First-principles data

compound; space group; theory; DOS effective mass md* of the conduction band [m_e]; 300 K effective density of conduction-band states NC [per cm³]; CB1–CB2 separation [eV]; effective mass of a hole (m*h) [m_e]; mdh* [m_e]; effective density of states in the valence band at 300 K [per cm³]
OsSbTe; P2_1/c; r2SCAN meta-GGA; 1.4; 4.1e+19; 0.58; 1.3; 2.4; 9.4e+19